DFT results

GW (G0W0@r2SCAN) gives cuspidine-type Nd₄Al₂O₉ (remark: 4f levels left out) a calculated bandgap of 6.26 eV.

r2SCAN+rVV10 predicts that SrPb3Se4 [Pm-3m] has a calculated bandgap of 0.69 eV.

GGA-PBEsol gives Mn2B5 [P63/mmc] a calculated bandgap of 0.00 eV.

r²SCAN gives Mo₂Mn₄Al₃C₃ [Cmcm] a calculated bandgap of 0.00 eV.

r²SCAN gives CoRhZn₂ [I4/mmm] a calculated bandgap of 0.00 eV.

HSE predicts that SmMn₂InSi₂O₁₀ [C2] (remark: 4f levels left out) has a calculated bandgap of 3.52 eV.

HSE predicts that Si₂Te₃ [P6₁22] has a calculated bandgap of 2.25 eV. In experiments on Si2Te3 (hexagonal, P-31c), the band gap is 1.89 eV.

r²SCAN predicts that NiAuB [Cmcm] has a calculated bandgap of 0.00 eV.

r²SCAN predicts that In₃SbS₄ [Pnma] has a calculated bandgap of 1.04 eV.

r²SCAN predicts that Ni3Pd13Te2 [P4/mmm] has a calculated bandgap of 0.00 eV.

HSE predicts that BiSe₂ [C2/m] has a calculated bandgap of 1.24 eV.

r²SCAN predicts that YCu₃O₃ [Pnna] has a calculated bandgap of 1.81 eV.